Computed values

compound, system, method, Bader charge on the Cs atom [e], nearest-neighbour Cs–S distance [Å]
"one Cs atom on a perfect, vacancy-free 1T-PtS₂ ML sheet (freestanding)", at the relaxed adatom position, r²SCAN+rVV10, 0.89, 3.43